{"compound": "AlAg₃Na", "space_group": "P6/mmm", "method": "PET-MAD-S 1.6 (machine-learned potential)", "remark": "without LO-TO splitting", "highest phonon wavenumber at q = 0 (without LO–TO splitting) [cm^-1]": 302}
{"compound": "ScPb2NbO6", "space_group": "Pmm2", "system": "-1% biaxial strain in the (010) plane", "method": "MACE-MPA-0 (machine-learned potential)", "strain energy per atom [meV/atom]": 1.659, "mean in-plane stress σ∥ (positive = tensile) [GPa]": -1.879}
{"compound": "Na₄B₂O₅", "space_group": "C2/c", "system": "+1% (100) biaxial strain", "method": "PET-MAD-S 1.6 (machine-learned potential)", "strain energy per atom [meV/atom]": 0.621, "mean in-plane stress σ∥ (positive = tensile) [GPa]": 0.864}
{"compound": "MgCo3Ni3Sn6", "space_group": "Cmm2", "system": "-0.8% biaxial strain in the (001) plane", "method": "PET-OMat-S (machine-learned potential)", "strain energy per atom [meV/atom]": 1.398, "mean in-plane stress σ∥ (positive = tensile) [GPa]": -1.757}